First-principles data

Crystal  Case  Method  Remark  Result
a free-standing (001) film of 7 cation layers cut from monoclinic (P21/c) ZrO2  bare  r2SCAN+rVV10  not checked against measurements  effective coordination number in cation layer 1 from the surface, averaged over both faces 4.9; effective coordination number in cation layer 2 from the surface, averaged over both faces 6.3; effective coordination number in cation layer 3 from the surface, averaged over both faces 6.6; effective coordination number in cation layer 4 from the surface, averaged over both faces 6.6
c-HfO2 (111) slab in vacuum (Fm-3m, 2 cation layers)  bare  r2SCAN+rVV10  not checked against measurements  effective coordination number in cation layer 1 from the surface, averaged over both faces 6.9